At the PBE level, a (010)-oriented Tl3AsSe2S surface (Cm, #8) (14.4 Å film) shows a conduction band minimum below the vacuum level of 3.47 eV.
According to LDA, an isolated sheet of W2Mo2S5Se3 (Cm, #8) (1 layer) (remark: doubtful) has a conduction band minimum below the vacuum level of 3.93 eV.
According to LDA, a (110)-oriented chalcopyrite copper gallium diselenide surface (7.9 Å film) has a conduction band minimum below the vacuum level of 4.11 eV. In the lab, CuGaSe2 (I-42d) shows an electron affinity of 4 eV.
According to HSE06+D3(BJ), a (110)-oriented film of zinc sulfide (ZnS) (about 10 Å thick) has a conduction band minimum below the vacuum level of 3.07 eV.
According to optB86b-vdW, a sheet of BiSbSe2Te (C2/m) (2 layers) has a conduction band minimum below the vacuum level of 4.90 eV.
At the PBE level, a (11-20)-oriented CuGaSSe surface (P3m1, #156) (7.9 Å film) shows a conduction band minimum below the vacuum level of 4.49 eV.
At the LDA level, a (010)-oriented ordered In0.5Al0.5N surface (Pmc2_1, #26) (17.4 Å film) shows a conduction band minimum below the vacuum level of 4.55 eV.
According to HSE06, a (10-10)-oriented WZ aluminum arsenide surface (10.4 Å film) has a conduction band minimum below the vacuum level of 3.53 eV. When AlAs (F-43m) is measured, the electron affinity is 3.5 eV (300 K).
According to RPBE, the (100) surface of HfO2 (P42/nmc) (5.4 Å film) has a conduction band minimum below the vacuum level of 2.07 eV. In experiments on HfO2 (phase not stated), the electron affinity is 2.5 eV.
According to optB86b-vdW, Ge replacing B (GeB) in a sheet of boron phosphide (BP) (1 in 16) (remark: doubtful) has a conduction band minimum below the vacuum level of 5.09 eV.
According to HSE06@PBE, a (010)-oriented ordered Ge0.5Sn0.5O2 surface (Cmmm, #65) (6.6 Å film) has a conduction band minimum below the vacuum level of 6.07 eV.
According to HSE06, a (11-20)-oriented In4AlP3As2 surface (R3m, #160) (6.3 Å film) has a conduction band minimum below the vacuum level of 4.38 eV.
According to HSE06@PBE, a (001)-oriented SrTe2 surface (Pa-3, #205) (11.9 Å film) has a conduction band minimum below the vacuum level of 3.16 eV.
At the PBE+D3(BJ) level, an isolated sheet of BiSbTe3 (R3m, #160) (1 layer) shows a conduction band minimum below the vacuum level of 4.22 eV.
At the LAK level, a (0001)-oriented corundum-type indium oxide surface (R-3c, #167) (9.7 Å film) shows a conduction band minimum below the vacuum level of 4.52 eV. Measurements on In2O3 (Ia-3) find an electron affinity of 4.5 eV.
At the PBE0@PBE level, a (010)-oriented ordered Ge0.5Si0.5O2 surface (P2_1/c, #14) (8.7 Å film) shows a conduction band minimum below the vacuum level of 4.73 eV.